{"formula": "Rb2OsO2Br4", "sg": "I4/mmm", "xc": "r2SCAN+rVV10", "energy above the convex hull [meV per atom]": 31, "E_coh per atom [eV atom⁻¹]": 3.69, "ρ [g cm⁻³]": 4.67, "ΔE_f with SOC [eV atom⁻¹]": -1.260}
{"formula": "C10H8N2O5", "sg": "Ima2", "xc": "r2SCAN+rVV10", "electron density-of-states effective mass [m_0]": 5.0, "CB effective density of states at 300 K [cm^-3]": 2.8e+20, "CB1–CB2 separation [eV]": 0.41, "hole effective mass m_p* [m_0]": 2.6, "m*_DOS,h [m_0]": 4.0, "effective density of states in the valence band at 300 K [cm^-3]": 2e+20}